Computed values

Calculations on a (110) slab of InAlAsSb in Pmn2_1 (slab thickness = 7.5 Å) with DFT-r2SCAN yield a calculated energy band gap of 1.46 eV.